Computed values

Cs2AgBiBr6 (Fm-3m) / r2SCAN+rVV10 / density 4.97 g/cc / decomposition energy (negative if stable) -5 meV/atom / cohesive energy (E_coh) 2.92 eV per atom
pyrochlore Hg2Sb2O7 / DFT (r2SCAN) / density 8.94 g/cc / decomposition energy (negative if stable) -58 meV/atom / cohesive energy (E_coh) 3.53 eV per atom
InLaSe (P4/nmm, tetragonal) / r2SCAN+rVV10 / density 6.45 g/cc / decomposition energy (negative if stable) 134 meV/atom / cohesive energy (E_coh) 4.64 eV per atom / DOS at E_F 0.42 per eV per atom
GaNiS2Cl (Cc, monoclinic) / r2SCAN+rVV10 / density 3.80 g/cc / decomposition energy (negative if stable) 8 meV/atom / cohesive energy (E_coh) 3.94 eV per atom / DOS at E_F 0.00 per eV per atom
AlHg2LiO4 (P2/c, monoclinic) / DFT-PBEsol / density 7.36 g/cc / decomposition energy (negative if stable) 97 meV/atom
ScPbS2 (R-3m, rhombohedral) / DFT (r2SCAN) / density 5.26 g/cc / cohesive energy (E_coh) 4.64 eV per atom / DOS at E_F 0.149 per eV per atom
Be2Co3Si (P-3m1, trigonal) / DFT (r2SCAN) / density 6.80 g/cc / decomposition energy (negative if stable) -16 meV/atom / cohesive energy (E_coh) 4.84 eV per atom / DOS at E_F 0.24 per eV per atom
Ru2Nb9Mg2Na3 (P4/mmm, tetragonal) / DFT (r2SCAN) / density 5.88 g/cc / decomposition energy (negative if stable) 68 meV/atom / cohesive energy (E_coh) 4.88 eV per atom / DOS at E_F 1.04 per eV per atom
Ni3Zn2Si (P4/mmm) / DFT (r2SCAN) / density 8.16 g/cc / decomposition energy (negative if stable) 32 meV/atom / cohesive energy (E_coh) 3.94 eV per atom / DOS at E_F 0.42 per eV per atom
In2Te2S (Imm2, orthorhombic) / r2SCAN+rVV10 / density 5.25 g/cc / decomposition energy (negative if stable) 45 meV/atom / cohesive energy (E_coh) 3.17 eV per atom
AuK8O3 (R-3m, rhombohedral) / r2SCAN+rVV10 / density 2.02 g/cc / decomposition energy (negative if stable) 127 meV/atom / cohesive energy (E_coh) 2.48 eV per atom
Mo7Nb3 (C2/m, monoclinic) / DFT (r2SCAN) / density 9.71 g/cc / decomposition energy (negative if stable) 6 meV/atom / cohesive energy (E_coh) 5.97 eV per atom / DOS at E_F 0.47 per eV per atom
IrAlTe4 (P2/m, monoclinic) / r2SCAN+D4 / density 7.93 g/cc / decomposition energy (negative if stable) 82 meV/atom / DOS at E_F 0.45 per eV per atom
ZnW7 (C2/m, monoclinic) / DFT (r2SCAN) / density 17.84 g/cc / decomposition energy (negative if stable) 27 meV/atom / cohesive energy (E_coh) 7.13 eV per atom / DOS at E_F 0.35 per eV per atom
Hf21Te6Se8 (Imm2, orthorhombic), spin polarization neglected / r2SCAN+rVV10 / density 10.85 g/cc / cohesive energy (E_coh) 5.97 eV per atom / DOS at E_F 0.345 per eV per atom
TaTi2N3 (P-3m1, trigonal) / DFT (r2SCAN) / density 8.93 g/cc / decomposition energy (negative if stable) 107 meV/atom / cohesive energy (E_coh) 6.92 eV per atom / DOS at E_F 0.43 per eV per atom
CaAg2Te2 (P-3m1) / r2SCAN+rVV10 / density 6.26 g/cc / decomposition energy (negative if stable) 23 meV/atom / cohesive energy (E_coh) 3.49 eV per atom
MnFeSnSb2P6O24 (R3, rhombohedral) / r2SCAN+U / density 3.86 g/cc / decomposition energy (negative if stable) 22 meV/atom
CdPbBaF6 (P3m1, trigonal) / r2SCAN+U / density 6.32 g/cc / decomposition energy (negative if stable) 41 meV/atom
Ba2O6 (C2/m, monoclinic) / DFT (r2SCAN) / density 4.73 g/cc / decomposition energy (negative if stable) 98 meV/atom / cohesive energy (E_coh) 4.11 eV per atom / DOS at E_F 0.10 per eV per atom
In15BAs16 (I-43m, cubic) / HSEsol / density 5.75 g/cc / decomposition energy (negative if stable) 44 meV/atom
senarmontite (Sb2O3) / r2SCAN+rVV10 / density 5.67 g/cc / decomposition energy (negative if stable) -34 meV/atom / cohesive energy (E_coh) 4.24 eV per atom; vs measured: density = 5.5 g/cm³ (senarmontite, specific gravity of mineral); Sb2O3 (phase not stated): cohesive energy = 4.0547 eV per atom (0 K)
KBa3Sr4Ir4Ta4O24 (P-42m) / DFT (r2SCAN) / density 8.63 g/cc / decomposition energy (negative if stable) 18 meV/atom / cohesive energy (E_coh) 6.17 eV per atom / DOS at E_F 0.33 per eV per atom
YAgP2S6 (Cc) / r2SCAN+U+rVV10 / density 3.30 g/cc / decomposition energy (negative if stable) 5 meV/atom
L10 PtNi (P4/mmm, tetragonal) / DFT (r2SCAN) / density 16.06 g/cc / decomposition energy (negative if stable) -14 meV/atom / cohesive energy (E_coh) 5.27 eV per atom / DOS at E_F 1.00 per eV per atom
ScTi3Sn7SbO16 (C2/m) / DFT-PBEsol / density 5.42 g/cc / decomposition energy (negative if stable) 25 meV/atom
Ti5KO4Te2 (P4/mmm, tetragonal) / DFT-PBEsol / density 4.93 g/cc / decomposition energy (negative if stable) 34 meV/atom / DOS at E_F 0.53 per eV per atom
Pd3RbGeSi (Ima2, orthorhombic) / DFT (r2SCAN) / density 7.40 g/cc / decomposition energy (negative if stable) 53 meV/atom / cohesive energy (E_coh) 4.08 eV per atom / DOS at E_F 0.17 per eV per atom
As2Se3 (C2/m, monoclinic) / r2SCAN+rVV10 / density 5.31 g/cc / decomposition energy (negative if stable) 14 meV/atom / cohesive energy (E_coh) 2.97 eV per atom; vs measured: As2Se3 (amorphous, glass): density = 4.69 g/cm³; As2Se3 (phase not stated): cohesive energy = 2.93 eV per atom (heats of formation)
SnK3BS5 (P2_1/m, monoclinic) / r2SCAN+rVV10 / density 2.48 g/cc / decomposition energy (negative if stable) 44 meV/atom / cohesive energy (E_coh) 3.82 eV per atom
Pt2FeCr (I4/mmm, tetragonal) / DFT (r2SCAN) / density 14.57 g/cc / decomposition energy (negative if stable) 38 meV/atom / cohesive energy (E_coh) 5.25 eV per atom / DOS at E_F 0.84 per eV per atom
Bi4Ni3Mn2 (P4_2/m, tetragonal) / DFT (r2SCAN) / density 9.84 g/cc / decomposition energy (negative if stable) 157 meV/atom / cohesive energy (E_coh) 3.27 eV per atom / DOS at E_F 0.66 per eV per atom